Calculations on P63mc CdS(10-10) on P4/nbm BaAl2Te4(100) with r2SCAN+rVV10 yield a work of separation of 0.309 J m-2, a minimum distance across the interface d_min of 3.05 Å and an interface dipole potential of 0.383 eV.
Calculations on LaPd₃ (111) [Pm3̄m] on an YCu₅ (0001) [P6/mmm] substrate with r2SCAN+rVV10 yield a work of separation of 3.07 J m-2, a minimum distance across the interface d_min of 2.63 Å and a contact potential difference V_CPD of -1.08 eV.